Computed values

Crystal; Symmetry; Case; Theory; Remark; Result
NiCl2/Al(CH3CH(CH2)CH3)3 thermal ALD process for Ni2Al3 on the Al-terminated Ni2Al3(10-11) surface; -; doses: 10 Pa for 2 s then 100 Pa for 10 s, with 5 s purges; a mean-field microkinetic model on RPBE//rev-vdW-DF2 (worse than guessing on published processes); "this model missed its lab check; growth may be false or begin too cold, as the functionals may put it too far downhill; growth from the precursor alone may be false; no growth of Ni2Al3"; "net Al GPC at 400 °C 0.00 atoms/nm²; net Ni GPC at 400 °C 0.00 atoms/nm²"
monoclinic ZrO2; P21/c; Ir on Zr's site, charge 0, spin 1/2, about C1 symmetry, nucleus: Ir with 6 O at 1.94 to 2.12 Å, part of the defect and with the most spin; hybrid DFT (HSE06); "transition-metal guests' couplings missed their lab check; the orbital term is left out, and may be large; the isotropic part lacks core polarization; in a test radical the isotropic part was over 25% off the all-electron value"; anisotropic ¹⁹³Ir hyperfine constant b (A∥ = a + 2b) -22.0 MHz